First-principles data

orthorhombic MgGeCS (space group Pmm2); rev-vdW-DF2; electron effective mass m* 0.38 m_0
ferroelectric lithium metatantalate (space group R3c), [11-20] axis strained uniaxially by +1%; DFT (PBE) (remark: doubtful); electron effective mass m* 0.97 m_0